Simulation summary

formula; space group; functional; computed bandgap [eV]
LiNaGeSe3; Cmcm, #63; HSE06; 0.85
ordered NbTe0.5Se1.5; P-6m2, #187; HSE06; 0.00
MgPTe3; R-3; HSE06; 1.79
MgBiAgTe3; P2_1/m, #11; HSE06; 0.24
LaAu3(CN)6·3H2O; P6_3/mcm, #193; HSE06; 2.34
InBa3P; C2/m, #12; HSE06; 0.00
MoZnCa2O6; P2_1/c, #14; HSE06; 3.76
Sc2TlCsS4; P-6m2, #187; HSE06; 2.10
IrZnCuO4; Imma, #74; r2SCAN; 0.00
Hf2O; Pnnm, #58; r2SCAN; 0.00
Ba2GeSb2; P2_1/c, #14; HSE06; 0.68
K4VC6N6; P2_1/c, #14; HSE06; 2.93
U3Cs2S8; C2/m, #12; HSE06; 0.52
MoNbTa3S10; R3m, #160; HSE06; 0.14
Y2MnS4; Cmc21; HSE06; 2.07
CaSr2O3; P-3m1, #164; HSE06; 4.87
RhInLa2O6; P2_1/c, #14; r2SCAN; 1.71
ordered Mg2In0.5Ga0.5; C2/m, #12; r2SCAN; 0.00
Y2NS; P6_3/mmc, #194; r2SCAN; 0.00
BaCoSe2O6; C2/c, #15; HSE06; 4.14
Bi2SbS4Cl; C2/m, #12; HSE06; 0.50
SbNS2Cl8; P2_1/c, #14; r²SCAN+rVV10; 2.10
TlCl4; C2/m; HSE06; 3.00
SnAgLu; P-62m, #189; HSE06; 0.00